* triclinic Au13Cu2 (P-1): DFT (r2SCAN) total magnetic moment per atom 0.0 μ_B/atom
* B33 NiZr (Cmcm): DFT (r2SCAN) total magnetic moment per atom 0.0 μ_B/atom
* orthorhombic In2O4W (P2_12_12_1): r²SCAN+rVV10 total magnetic moment per atom 0.0 μ_B/atom
* monoclinic Hf2Os2Rh5Sb5Ta4Te2 (C2): DFT (r2SCAN) total magnetic moment per atom 0.0 μ_B/atom
* TaGa3 (P6/mmm): DFT (r2SCAN) total magnetic moment per atom 0.0 μ_B/atom
* rhombohedral BrCa2CuO2 (R-3m): hybrid DFT (HSE06) total magnetic moment per atom 0.0 μ_B/atom
* tetragonal CuHf (P4/nmm): DFT (PBEsol) total magnetic moment per atom 0.0 μ_B/atom
* orthorhombic Au9MgRb2 (Pmm2): DFT (r2SCAN) total magnetic moment per atom 0.0 μ_B/atom
* monoclinic Er3PrS6 (P2_1/m): DFT (r2SCAN) (remark: 4f moments left out) total magnetic moment per atom 0.0 μ_B/atom
* GaAlSe3 (P-3m1): r²SCAN+rVV10 total magnetic moment per atom 0.0 μ_B/atom
* MgCd4Se5 (I-4): r²SCAN+rVV10 total magnetic moment per atom 0.0 μ_B/atom
* mu-phase Ni6Ta7: DFT (r2SCAN) total magnetic moment per atom 0.0 μ_B/atom
* triclinic Cd7Mg16Sb2Te23 (P1): HSEsol total magnetic moment per atom 0.0 μ_B/atom
* orthorhombic Co7Ge4 (Cmcm): DFT (r2SCAN) total magnetic moment per atom 0.8 μ_B/atom
* rhombohedral Ba4O6Sn (R-3c): DFT (r2SCAN) total magnetic moment per atom 0.0 μ_B/atom
* orthorhombic AuBiO2 (Cmcm): r²SCANh total magnetic moment per atom 0.0 μ_B/atom